First-principles data

Ga1 Mg2 O6 Pt1 (space group R3); DFT (r2SCAN); lattice parameter a 5.104 angstrom; lattice parameter c 13.56 angstrom; density ρ 6.667 g/cm3; average nearest-neighbor distance 1.966 angstrom; average nearest-neighbor distance around Mg (CN = 6) 2.083 angstrom
InAl2PAs2 (space group I-4m2), -1% uniaxial strain along [110]; DFT (r2SCAN); lattice parameter a 4.047 angstrom; lattice parameter c 17.32 angstrom; density ρ 4.095 g/cm3; average nearest-neighbor distance 2.456 angstrom; d_min(In–first shell) 2.602 angstrom; maximum first-shell In–neighbour separation r_max 2.602 angstrom
Hg3ZnS4 (space group Amm2), at 2 GPa; DFT (r2SCAN); lattice parameter a 4.028 angstrom; unit-cell edge length b 8.126 angstrom; lattice parameter c 11.51 angstrom; density ρ 7.011 g/cm3; average nearest-neighbor distance 2.429 angstrom; mean bond length between the S site and its 4 nearest neighbours 2.486 angstrom
Mg2Pb4S3Se3 (space group Cm); hybrid DFT (HSE06); lattice parameter a 21.71 angstrom; unit-cell edge length b 4.106 angstrom; lattice parameter c 7.086 angstrom; density ρ 6.724 g/cm3; average nearest-neighbor distance 2.839 angstrom; cell angle beta (conventional cell) 108.9 deg
Mo1 Nb3 S8 (space group R3m), biaxial ε_∥ = -1.5%, (0001) plane; rVV10; lattice parameter a 6.580 angstrom; lattice parameter c 18.33 angstrom; density ρ 4.575 g/cm3; average nearest-neighbor distance 2.460 angstrom; d_min(Nb–first shell) 2.470 angstrom; maximum first-shell Nb–neighbour separation r_max 2.490 angstrom
Mg2 Se1 Te1 (space group P4/mmm); DFT (r2SCAN); lattice parameter a 4.057 angstrom; lattice parameter c 5.718 angstrom; density ρ 4.502 g/cm3; average nearest-neighbor distance 2.859 angstrom
Au1 Mg4 Pd2 Rh1 (space group R-3m), uniaxial [0001] strain of +1%; DFT (r2SCAN); lattice parameter a 4.459 angstrom; lattice parameter c 22.14 angstrom; density ρ 7.973 g/cm3; average nearest-neighbor distance 2.709 angstrom; d_min(Rh–first shell) 2.694 angstrom; maximum first-shell Rh–neighbour separation r_max 2.714 angstrom
Au2 Cu1 (space group P-1); DFT-PBEsol; lattice parameter a 2.859 angstrom; unit-cell edge length b 2.863 angstrom; lattice parameter c 5.901 angstrom; density ρ 16.72 g/cm3; average nearest-neighbor distance 2.650 angstrom; average nearest-neighbor distance around Cu (CN = 12) 2.726 angstrom
Hf3TaN (space group Pm-3m); DFT (r2SCAN); lattice parameter a 4.431 angstrom; density ρ 13.94 g/cm3; average nearest-neighbor distance 2.399 angstrom
Pt1 Se2 Te2 Zr1 (space group C2/m); rVV10; lattice parameter a 6.746 angstrom; unit-cell edge length b 3.892 angstrom; lattice parameter c 11.93 angstrom; density ρ 7.416 g/cm3; average nearest-neighbor distance 2.752 angstrom; average nearest-neighbor distance around Zr (CN = 6) 2.919 angstrom
Zn2SSe (space group P-4m2), +1.6% biaxial strain in the (001) plane; DFT (r2SCAN); lattice parameter a 3.973 angstrom; lattice parameter c 10.83 angstrom; density ρ 4.699 g/cm3; average nearest-neighbor distance 2.394 angstrom; d_min(S–first shell) 2.362 angstrom; maximum first-shell S–neighbour separation r_max 2.363 angstrom
CaLaPd2As2 (space group P-3m1), +2.4% uniaxial strain along [11-20]; DFT (r2SCAN); lattice parameter a 4.295 angstrom; lattice parameter c 8.123 angstrom; density ρ 6.806 g/cm3; average nearest-neighbor distance 2.717 angstrom; d_min(As–first shell) 2.496 angstrom; maximum first-shell As–neighbour separation r_max 2.510 angstrom
Sr4ZnAu (space group P4/mmm); DFT (r2SCAN); lattice parameter a 5.460 angstrom; lattice parameter c 7.682 angstrom; density ρ 4.444 g/cm3; average nearest-neighbor distance 3.334 angstrom; average nearest-neighbor distance around Sr (CN = 4) 3.338 angstrom
Ga2 Ni1 Rh3 (space group P-3m1); DFT (r2SCAN); lattice parameter a 4.206 angstrom; lattice parameter c 5.152 angstrom; density ρ 10.66 g/cm3; average nearest-neighbor distance 2.541 angstrom; d_min(Ni–first shell) 2.576 angstrom; maximum first-shell Ni–neighbour separation r_max 2.935 angstrom
GaAl5P6 (space group P-4m2), at 4 GPa; DFT (r2SCAN); lattice parameter a 3.817 angstrom; lattice parameter c 16.17 angstrom; density ρ 2.752 g/cm3; average nearest-neighbor distance 2.336 angstrom; d_min(Al–first shell) 2.334 angstrom; maximum first-shell Al–neighbour separation r_max 2.337 angstrom
S2 Se4 Ti1 Zr2 (space group P3m1); r2SCAN+D3(BJ); lattice parameter a 3.672 angstrom; lattice parameter c 18.01 angstrom; density ρ 4.818 g/cm3; average nearest-neighbor distance 2.588 angstrom
B1 MgO, uniaxial [111] strain of +2.25%; DFT (r2SCAN); lattice parameter a 4.219 angstrom; density ρ 3.567 g/cm3; average nearest-neighbor distance 2.109 angstrom; d_min(Mg–first shell) 2.109 angstrom; maximum first-shell Mg–neighbour separation r_max 2.109 angstrom; average strain perpendicular to the loading direction -0.289 % [experiment: unstrained MgO (Fm-3m): density = 3.58 g/cm³ (Irtran 5); unstrained MgO (fcc, Fm-3m): a = 4.2 Å]
As2 Ga4 N1 Sb1 (space group I-42m); DFT (r2SCAN); lattice parameter a 5.519 angstrom; lattice parameter c 10.72 angstrom; density ρ 5.740 g/cm3; average nearest-neighbor distance 2.195 angstrom
Cd1 Cu4 Mg1 O6 (space group Pmm2); DFT-PBEsol; lattice parameter a 3.986 angstrom; unit-cell edge length b 9.703 angstrom; density ρ 6.270 g/cm3
Mg1 Te1 (space group R-3m); r2SCAN+D3(BJ); lattice parameter a 4.618 angstrom; lattice parameter c 21.31 angstrom; density ρ 3.846 g/cm3; average nearest-neighbor distance 2.779 angstrom [experiment: Mg1 Te1 (wurtzite, P63mc): density = 3.85 g/cm³]
Li1 O6 Sc2 Ta1 (space group R3), biaxial ε_∥ = +2.25%, (0001) plane; hybrid DFT (HSE06); lattice parameter a 5.395 angstrom; lattice parameter c 14.22 angstrom; density ρ 5.195 g/cm3; average nearest-neighbor distance 2.019 angstrom; d_min(Ta–first shell) 1.934 angstrom; maximum first-shell Ta–neighbour separation r_max 2.069 angstrom
V2Fe (space group P-3m1), at 7.5 GPa; DFT (r2SCAN); lattice parameter a 4.033 angstrom; lattice parameter c 4.927 angstrom; density ρ 7.548 g/cm3; average nearest-neighbor distance 2.444 angstrom; d_min(Fe–first shell) 2.435 angstrom; maximum first-shell Fe–neighbour separation r_max 2.492 angstrom
Al4 P3 Sb1 (space group R3m); DFT (r2SCAN); lattice parameter a 3.990 angstrom; lattice parameter c 39.28 angstrom; density ρ 2.968 g/cm3; average nearest-neighbor distance 2.402 angstrom
In2AlPAs2 (space group Cm); DFT (r2SCAN); lattice parameter a 7.215 angstrom; unit-cell edge length b 4.170 angstrom; lattice parameter c 10.22 angstrom; density ρ 4.723 g/cm3; average nearest-neighbor distance 2.511 angstrom; average nearest-neighbor distance around Al (CN = 4) 2.500 angstrom
Al2 Ca1 F2 O8 Si2 Sr1 (space group C2); DFT (r2SCAN); lattice parameter a 6.510 angstrom; unit-cell edge length b 8.598 angstrom; lattice parameter c 6.965 angstrom; density ρ 3.780 g/cm3; average nearest-neighbor distance 1.774 angstrom; cell angle beta (conventional cell) 114.5 deg
Al3 As2 Ga1 P2 (space group Pmm2), at p = 6 GPa; DFT (r2SCAN); lattice parameter a 3.860 angstrom; unit-cell edge length b 3.860 angstrom; lattice parameter c 10.88 angstrom; density ρ 3.712 g/cm3; average nearest-neighbor distance 2.354 angstrom; d_min(Al–first shell) 2.331 angstrom
InAl4AsSb4 (space group R3m), +1.5% uniaxial strain along [11-20]; DFT (r2SCAN); lattice parameter a 4.353 angstrom; lattice parameter c 53.23 angstrom; density ρ 4.433 g/cm3; average nearest-neighbor distance 2.629 angstrom; d_min(Sb–first shell) 2.656 angstrom; maximum first-shell Sb–neighbour separation r_max 2.820 angstrom
Al1 Cu1 Ga1 (space group P4/nmm); DFT (r2SCAN); lattice parameter a 4.093 angstrom; lattice parameter c 5.629 angstrom; density ρ 5.644 g/cm3; average nearest-neighbor distance 2.481 angstrom
Al1 O4 V1 (space group F-43m), at p = 4.5 GPa; hybrid DFT (HSE06); lattice parameter a 7.828 angstrom; density ρ 1.965 g/cm3; average nearest-neighbor distance 1.680 angstrom; d_min(O–first shell) 1.673 angstrom; maximum first-shell O–neighbour separation r_max 1.717 angstrom; volume strain ε_V -3.789 %
Rb2Zn2OSe2 (space group C2/m), +2% uniaxial strain along [100]; DFT (r2SCAN); lattice parameter a 12.59 angstrom; unit-cell edge length b 4.071 angstrom; lattice parameter c 7.827 angstrom; density ρ 4.643 g/cm3; average nearest-neighbor distance 2.372 angstrom; d_min(O–first shell) 1.901 angstrom
Hf1 S6 Sn1 Zr1 (space group Cm), biaxial ε_∥ = +1%, (001) plane; r2SCAN+D3(BJ); lattice parameter a 19.30 angstrom; unit-cell edge length b 3.683 angstrom; lattice parameter c 5.874 angstrom; density ρ 4.620 g/cm3; average nearest-neighbor distance 2.536 angstrom; d_min(Zr–first shell) 2.532 angstrom
Cd2 Pb1 Se1 Te2 (space group Cm), uniaxial [010] strain of +1.5%; DFT (r2SCAN); lattice parameter a 15.41 angstrom; unit-cell edge length b 4.607 angstrom; lattice parameter c 6.581 angstrom; density ρ 5.804 g/cm3; average nearest-neighbor distance 2.788 angstrom; d_min(Te–first shell) 2.846 angstrom